Calculated properties

NiTeO$_4$ (space group P2$_1$/c) by r²SCAN+U => band gap pressure coefficient 20.5 meV/GPa, calculated band gap volume deformation potential -3.25 eV, calculated rate of change of the minimum vertical gap with the natural logarithm of volume -3.13 eV, relative change in magnetic moment per unit volumetric strain, (dM/M)/(dV/V) 0.04, K 159 GPa
Sc$_3$Zr$_3$TiN$_8$ (space group R$\bar{3}$m) by r2SCAN => average volume per atom 12.0 A^3/atom
CaNi2SiP (space group P4/nmm) by r2SCAN => ρλ along the worst axis 11.6 ×10⁻¹⁶ Ω m²
KNp(AsO$_4$)$_2$ (space group C2/m) by r2SCAN => m*$_h$,b 3.1 m_e, hole mass along the a-axis 7.0 m_e
PdPt$_2$B (space group Pnma) by r2SCAN => 4d orbital population per Pd atom (occupied states) 9.2, normalized first moment of the occupied Pd 4d projected density of states about E$_F$ -2.92 eV, 5d orbital population per Pt atom (occupied states) 8.9, normalized first moment of the occupied Pt 5d projected density of states about E$_F$ -3.65 eV, 2p orbital population per B atom (occupied states) 2.4, normalized first moment of the occupied B 2p projected density of states about E$_F$ -5.53 eV
Ca$_7$Sn$_3$N$_2$ (space group Cmmm) by HSE06 => calculated band gap 0.00 eV
Ca$_2$NiAsO$_6$ (space group P2$_1$/m) by r²SCAN+U => separation of the two highest valence bands in the VBM spin channel 0.00 eV
LaMg$_2$Ru (space group Cmcm) by r2SCAN => unscreened Drude plasma frequency ħω_p 2.99 eV, lowest bare plasma energy over all polarisations 2.54 eV, position of the lowest plasmon resonance 11.38 eV, −ε$_1$/ε$_2$ at 633 nm 0.17, solar absorptivity of the opaque material 41 %, visible light transmission (VLT) through a 10 nm film 27 %
Cs$_2$KAl$_3$F$_{12}$ (space group R$\bar{3}$m) by r2SCAN => nearest-neighbour Al–F distance 1.75 Å, nearest-neighbour K–F distance 2.59 Å, nearest-neighbour Cs–F distance 2.98 Å
Zr2NiPdAu2In2 (space group P-4m2) by r2SCAN => Zr 4d projected DOS at the Fermi level (states/eV per Zr atom) 0.79, Ni 3d projected DOS at the Fermi level (states/eV per Ni atom) 0.61, Pd 4d projected DOS at the Fermi level (states/eV per Pd atom) 0.20, Au 5d projected DOS at the Fermi level (states/eV per Au atom) 0.11, In 5s projected DOS at the Fermi level (states/eV per In atom) 0.021, In 5p projected DOS at the Fermi level (states/eV per In atom) 0.29
β-RbMnCl$_3$·2H$_2$O by r²SCAN+U => mean Rb Bader volume 27.5 Å³, mean Mn Bader volume 10.9 Å³, mean O Bader volume 18.2 Å³, mean H Bader volume 2.2 Å³, mean Cl Bader volume 31.8 Å³
W$_2$Ga$_2$Al$_7$ (space group C2/m) by r2SCAN (remark: metallic, and in good metals electrons carry most of the heat) => B/G ratio 2.20, longitudinal sound velocity v$_L$ 5.46 km/s, sound velocity v$_T$ (shear mode) 2.91 km/s, average elastic wave velocity v$_m$ 3.25 km/s, Debye temp. 384 K, minimum lattice thermal conductivity 0.99 W m-1 K-1